La2IrGa7 [P-4m2] by DFT-r2SCAN => mean Bader basin volume (La) 22.6 Å³, mean Bader basin volume (Ir) 24.6 Å³, mean Bader basin volume (Ga) 18.2 Å³